## La₃FeAl₂O₉ (P4/mmm)
r2SCAN meta-GGA results
remark: doubtful: the k-mesh, or the interpolation on it, may be too coarse
maximum atom-resolved spin moment: 3.886 μB

## MoRu₉ (P6̄m2)
r2SCAN meta-GGA results
unit-cell edge length a: 2.715 angstrom
c: 21.46 angstrom
D_calc: 12.19 g/cm3
⟨d_NN⟩: 2.647 angstrom